Computed values

At the r2SCAN+rVV10 level, the ligand transfer F* + Al(CH3)3 → CH3* + AlF(CH3)2, which hands CH3 to a top Al atom (originally bonded to 6 F; already with 1 CH3 in place of as many F) on α-AlF3(01-12) at its sixfold-coordinated site (surface unit cell of 1.92 nm²) (remark: the ligand ends on another atom) shows a C-Al distance of the target bond in the product of 4.13 Å.